r2SCAN gives a Zn-on-Y substitution in cubic Y2O3 (on the 24d site with 6 O neighbours at a mean 2.28 Å) (remark: the spin is unsure) a N_unpaired (q = +2) of 1, a N_unpaired (q = 0) of 1, a N_unpaired (q = -1) of 0.0, a N_unpaired (q = -3) of 0.0 and an on-site magnetic moment of Zn in the +2 charge state, integrated over the PAW sphere of 0.01 μ_B.

LAK on r2SCAN geometries predicts that an O atom (neighbours Ga at 1.94 Å (which has 5 O), Ga at 1.97 Å (4 O), Zn at 2.09 Å (3 O), In at 2.20 Å (5 O); 2.48 Å from the defect) at an O vacancy (charge +1; the missing O was bonded to 1 Ga and 3 Zn; nearest metals Zn at 1.8 Å, Zn at 1.8 Å, Zn at 2.1 Å, Ga at 2.7 Å and In at 3.5 Å) in a-InGaZnO (In:Ga:Zn = 1:2:1) (remark: a learned potential made the glass; it may ionize in a larger cell; this form is never the stable one in HSE06) has a spin-up minus spin-down s-electron count in the atomic PAW sphere of 0.004 electrons and an atomic p spin population (PAW sphere) of 0.028 electrons.

scalar-relativistic r2SCAN predicts that a free pair of neutral chromium and platinum atoms (lowest electronic state found) has a highest occupied molecular orbital energy at a separation of 0.7 Å of -4.39 eV, a highest occupied molecular orbital energy at a separation of 0.8 Å of -4.23 eV, a highest occupied molecular orbital energy at a separation of 0.9 Å of -4.24 eV, a highest occupied molecular orbital energy at a separation of 1 Å of -4.23 eV, a highest occupied molecular orbital energy at a separation of 1.1 Å of -4.15 eV and a highest occupied molecular orbital energy at a separation of 1.2 Å of -4.19 eV.

RPBE on rescaled PBEsol geometries predicts that B-steps, running along a close-packed direction with triangular microfacets, on the (111) surface of nickel silicide NiSi2 (fluorite structure, unreconstructed, terrace ending in a whole Si-Ni-Si layer, one layer high, from the vicinal (221) surface with terraces 11.0 Å wide, lowest-energy edge termination in PBEsol at midway chemical potentials, whose least coordinated atom is Ni with 6 neighbours, stoichiometric) (remark: the same calculation in r2SCAN+rVV10 missed its lab check) has an energy to form one repeat length of step edge of 274 meV and a step formation energy β per unit length of 70.8 meV/Å.

RPBE on r2SCAN geometries predicts that shear displacement of 1/2[1-11] across the (110) slip plane in tungsten silicide WSi2 (I4/mmm, no. 139) (between atomic planes 2.34 Å apart, under 3% tensile strain along the plane's normal, counting the work against that constant stress) (remark: not checked against measurements) has an unstable SFE with out-of-plane relaxation only of 1660 mJ/m².

transition-state theory on HSE06-D3(BJ)//r2SCAN+rVV10 predicts that bis(ethylcyclopentadienyl)ruthenium adsorbed on a full inhibitor layer of 1,2,4-triazole (bound by triazole + OH* → C2H2N3* + H2O; 3.4 per nm²) on amorphous SiO2 surface bearing 4.1 OH groups per nm² (1.45 nm² cell, gas at 10 Pa) (remark: not checked against measurements; one patch of a glass that a learned potential made; the slab has a lower form; with estimated vibrations) has a log10(θ) at adsorption-desorption equilibrium for the intact molecule, 250 °C, reactions ignored of -7.2.

B2GP-PLYP-D3(BJ)//ωB97X-D3(BJ) predicts that the gas-phase dissociative ionization e⁻ + c-C4H2F6 → C4HF6 (SMILES FC1(F)[CH]C(F)(F)C1(F)F) + H⁺ + 2 e⁻ (parent molecule: 1,1,2,2,3,3-hexafluorocyclobutane) (remark: this method's mean absolute error is over its lab check's limit) has a 0 K thermochemical threshold energy of 17.93 eV.

RPBE//rev-vdW-DF2 predicts that the reaction CH3CH(CH2)CH3* → CH3C(CH2)CH3* + H* on Al/Ir-terminated IrAl(110) (remark: not checked against measurements) has an energy change of the surface reaction, each species adsorbed on its own of -0.33 eV.

r2SCAN + transition-state theory with a kT/h prefactor gives oxygen vacancy near the HfO2/Si(001) interface (1.1 Å into the amorphous HfO2 from interface 1, the upper (001) face of Si against HfO2, total charge +1, reaction: H in the O vacancy → the vacancy + H on a nearby anion) (remark: one path at one site in one model; the products have a lower arrangement; not checked against measurements) a base-10 logarithm of the reverse rate constant (s⁻¹) including zero-point energy at 125 °C of 1.7 and a base-10 logarithm of the reverse rate constant (s⁻¹) including zero-point energy at 400 °C of 6.5.

r2SCAN+rVV10//rev-vdW-DF2 predicts that the dissociation of adsorbed H2 into 2 H adatoms on Rh(111) at an acetylacetonate coverage of 1.3 nm⁻² (1.57 nm² cell, acac: acetylacetonate) (remark: the same calculation in rev-vdW-DF2 missed its lab check on clean surfaces' barriers; it may split as it lands; the slab's lower magnetic state isn't used) has a forward barrier Ea,fwd, referenced to the adsorbed reactant of 0.01 eV.

RPBE on rescaled r2SCAN geometries predicts that a suspended (10-10)-oriented film, 0.47 nm in thickness, of Os (P6_3/mmc, no. 194) (4 atomic layers, both faces Os-terminated and cut 0.79 Å above the next layer, 300 K, current along [0001]) (remark: not checked against measurements) has a ballistic conductance normalised to width of 9.82 G₀/nm, a ballistic electrical conductance divided by cross-section area of 1.59 ×10¹⁵ S/m², an area-normalized ballistic conductance relative to bulk of 1.12 and an electrical conductivity normalized to the bulk value for the same constant relaxation time of 0.752.

CCSD(T)//ωB97X-D3(BJ) predicts that NbBr5 + SiCl3 → NbBr4 + SiBrCl3 (abstraction, gas phase) (remark: the same calculation in ωB97M-V missed its lab check on transition metals' reaction enthalpies) has an enthalpy change of the reaction at 298 K of -177.9 kJ mol⁻¹.

r2SCAN gives a Zn atom (neighbours O at 1.87, 1.93 and 2.12 Å; nearest metal In at 2.90 Å; 2.32 Å from the defect) at an O vacancy holding one H (charge 0; as H on metal; the missing O was bonded to 2 In and 2 Zn; nearest metals In at 2.0 Å, Zn at 2.1 Å, In at 2.2 Å, Zn at 2.3 Å and Zn at 3.0 Å) in non-crystalline In-Zn oxide of metal composition In:Zn = 1:1 (remark: not checked against measurements; a learned potential made the glass; it may ionize in a larger cell; the isotropic part lacks core polarization; this form is never the stable one in HSE06) an isotropic part of the ⁶⁷Zn hyperfine interaction of 113 MHz, a smallest-magnitude principal value of the ⁶⁷Zn hyperfine tensor of 102 MHz, a ⁶⁷Zn hyperfine coupling Ayy (intermediate-magnitude principal value) of 108 MHz and a principal ⁶⁷Zn hyperfine coupling constant of largest magnitude of 128 MHz.

scalar-relativistic r2SCAN gives a free pair of neutral scandium and krypton atoms (lowest electronic state found, the interaction energy over the bare nuclei's repulsion) (remark: not checked against measurements) a Coulomb screening factor for atoms 2 Å apart of 0.000648, a Coulomb screening factor for atoms 2.2 Å apart of 0.000350, a Coulomb screening factor for atoms 2.4 Å apart of 0.000200, a Coulomb screening factor for atoms 2.6 Å apart of 0.000118, a Coulomb screening factor for atoms 2.8 Å apart of 7.51e-05 and a Coulomb screening factor for atoms 3 Å apart of 5.02e-05.

CCSD(T)//ωB97X-D3(BJ) gives Cl⁻ formation from gaseous IrCl4 by electron-induced ion-pair dissociation, leaving IrCl3⁺ (remark: not checked against measurements; a ground state's spin is unsure) a 0 K thermochemical threshold energy of 8.07 eV.

optB88-vdW on rev-vdW-DF2 geometries gives an ordered monolayer of the amine C6H7N (R-NH2 → RNH2*, R = phenyl) on (001) face of bare monoclinic WO3 (3.69 molecules per nm², 2 per cell) (remark: this kind of calculation missed its lab check; such changes were mostly too negative) a work function shift relative to the uncoated surface, from the vacuum potential step in the absence of band bending of -1.71 eV.

transition-state theory on r2SCAN+rVV10 predicts that tetrakis(dimethylamido)hafnium adsorbed on a full inhibitor layer of CF3COOH (bound by CF3COOH → C2O2F3* + ½ H2; 6.3 per nm²), less one molecule per cell, on bare Ru(0001) (1.57 nm² cell) (remark: not checked against measurements; the adsorbed precursor is ionized, so this holds only at about one per cell; with estimated vibrations) has an activation energy for molecular desorption from the Arrhenius equation at 250 °C of 0.77 eV, a log10 of the pre-exponential for desorption of the adsorbed molecule without reaction, in s⁻¹, at 250 °C of 19.1, a lg(k_des/s⁻¹), molecular desorption, T = 150 °C of 9.9, a lg(k_des/s⁻¹), molecular desorption, T = 250 °C of 11.7 and a lg(k_des/s⁻¹), molecular desorption, T = 350 °C of 12.9.

r2SCAN ΔSCF on r2SCAN+rVV10 geometries gives a surface Ir atom (bonded to 9 Ir, and to Cl of the adsorbate; 1.2 Å below the adsorbate-free surface's top heavy atom; one of 3 alike) beside reacted SiCl4 (split into Cl3Si (on Ir and O) and Cl (on Ir)) on Ir(111), with a quarter layer of O in fcc hollows (2×2) (coverage 0.98 per nm²) (remark: its lab check passed, but had no case like this; other products may be lower) a binding energy of the Ir 4f7/2 photoemission line (zero at the Fermi level, calibrated using one measured line) of 60.39 eV, an Ir 4f7/2 relative binding energy (substrate line set to zero) of -0.42 eV, an initial-state contribution to the substrate-referenced iridium 4f7/2 binding-energy shift of -0.43 eV and a final-state term of ΔEB(Ir 4f7/2) relative to the substrate peak of 0.01 eV.

r2SCAN predicts that a suspended (110)-oriented film, 1.81 nm in thickness, of molybdenum silicide MoSi2 (I4/mmm, no. 139) (8 atomic layers, 300 K, current along [1-1-1]) (remark: not checked against measurements) has a ballistic conductance per unit width for a Fermi level shift of -0.2 eV of 4.87 G₀/nm, a ballistic conductance per unit width for a Fermi level shift of -0.1 eV of 4.40 G₀/nm, a ballistic conductance per unit width for a Fermi level shift of +0.1 eV of 6.96 G₀/nm and a ballistic conductance per unit width for a Fermi level shift of +0.2 eV of 6.80 G₀/nm.

RPBE on rescaled rev-vdW-DF2 geometries predicts that As in place of one N atom in the top plane of the TiN(100) surface (As relaxes off the site) (remark: the same calculation in rev-vdW-DF2 missed its lab check on pure metals; reference state: run without spin, though it may be magnetic) has an E_segr from a like site at 4.3 Å depth to this site (negative if exothermic) of -5.19 eV.

LC-ωPBE-D3(BJ)/SMD//B3LYP-D4 predicts that the aqueous cleavage of the Zr-O bond of Zr(OH)2F-OZr(OH)3 (a cluster model of ZrO2) by OH⁻ (3 further explicit waters, etchant at 1 mol/L, hydrolysis) (remark: this method missed its lab check; the change with temperature is unreliable; the metal has fewer neighbors than in many solids, so may react far more easily than its film; the metal may hold too few waters; ωB97M-V's barriers on metals are below measured ones; forms with a further bridge, which can be much lower, were left out) has a log10 of the pseudo-first-order Eyring rate constant per bond in s⁻¹ at 80 °C and 1 mol/L etchant of 4.4.

PBEsol predicts that BaTiO3 (P4mm) (tetragonal perovskite structure) (remark: in r2SCAN the structure is unstable, or nearly so, even before it's strained) has a lattice parameter along the a axis of 3.956 angstrom and a unit cell dimension c of 4.046 angstrom.

r2SCAN+rVV10 gives one Nb atom on free-standing pristine monolayer 1T-TiS2 (remark: this method missed its lab check) an energy at the penetration transition state, referenced to the free atom of -4.40 eV and an energy of the penetration transition state referenced to bulk Nb of 2.36 eV.

RPBE ΔSCF on r2SCAN+rVV10 geometries predicts that a surface Al atom (bonded to 6 Ru and 4 Al, and to Pt of the adsorbate; 0.2 Å below the adsorbate-free surface's top heavy atom; one of 2 alike) beside intact adsorbed Pt(MeCp)Me3 on clean (110) surface of RuAl (coverage 1.00 per nm²) (remark: its lab check passed, but had no case like this; partly dissociated, with a bond stretched by over 18%; at best metastable, as a reacted form is lower) has an Al 2p3/2 relative binding energy (substrate line set to zero) of 0.18 eV.

PBEsol gives OsAl (Pm-3m) (remark: not checked against measurements) a square of the Drude plasma energy, (ħω_p)² of 73.5 eV².

r2SCAN-D4//ωB97X-D3(BJ) gives the gas-phase dissociative electron attachment e⁻ + ZrCl3(dmp) → ZrCl3 + dmp⁻ (dmp: 3-dimethylaminopropyl) (remark: not checked against measurements) a 0 K thermochemical threshold energy of 3.64 eV.

r2SCAN+rVV10 gives AlN(10-10) slab, initially bare, with H surface coverage of 4.3 atoms per square nanometre (0.93 nm² cell) a Q_Bader (mean, before modification) of surface Al that ends up bonded to 1 added H of 2.43 e, an avg. Bader partial charge, surface Al carrying 1 added H, after modification of 2.45 e, an average backbond length to N before the modification for surface Al bound to 1 of the added H (intact backbonds only) of 1.810 angstrom and an avg. Al-N back bond length, modified surface, intact bonds, surface Al with 1 added H of 1.896 angstrom.

RPBE//r2SCAN+rVV10 gives the reaction CH3* + H* → CH4(g) (recombinative desorption) at two neighbouring rebonded atoms at a step's foot (Si-CH3 and Si-H) on Si(001)-(2×1) with SB steps having rebonded edges and Cl passivation away from the reaction site (4.73 nm² cell) (remark: r2SCAN+rVV10 missed its lab check on barriers; a state with two lone dangling bonds may have a lower, spin-polarized form) an E_act of 2.82 eV and a barrier for the back reaction of the adsorbed products of 0.88 eV.

ωB97M-V//ωB97X-D3(BJ) gives gas-phase negative ion formation via e⁻ + ZrH3Cl → ZrH2Cl + H⁻ (remark: not checked against measurements; a structure keeps a stray imaginary mode) a 0 K thermochemical threshold energy of 2.28 eV.

r2SCAN predicts that an In atom (with a share of the trapped electrons; neighbours O at 2.06, 2.11 and 2.14 Å; nearest metal In at 2.87 Å; 2.76 Å from the defect) at an O vacancy (charge 0; the missing O was bonded to 3 In and 1 Ga; nearest metals In at 2.2 Å, Ga at 2.2 Å, In at 2.4 Å, In at 2.8 Å and In at 3.0 Å) in InGaZnO4 in a low-density amorphous state at 5.53 g/cm³ (remark: a learned potential made the glass) has a sphere-projected s population difference for the same atom (defective minus defect-free) of 0.11.

LAK on r2SCAN geometries gives a Zn atom (bonded to 4 O; 2.45 Å from the defect) at interstitial H (charge +1; as a hydroxyl; nearest metals Zn at 2.4 Å, Zn at 2.4 Å, Zn at 2.5 Å, Ga at 2.6 Å and Ga at 2.7 Å) in non-crystalline Ga-Zn oxide of metal composition Ga:Zn = 1:1 (remark: such values missed their lab check; a learned potential made the glass; includes a lasting rearrangement of the glass) a C_Q (e²qQ/h) of ⁶⁷Zn of 15.2 MHz.

optB88-vdW//rev-vdW-DF2 gives the reaction Sc(CH3)Br2* + H* → ScBr2* + CH4* on the Al/Sc-terminated Al3Sc(111) surface (remark: the same calculation in rev-vdW-DF2 missed its lab check; the saddle is only one stage's, and another may be higher; DFT didn't follow the whole path) an E_act vs. separately adsorbed reactants of 0.87 eV.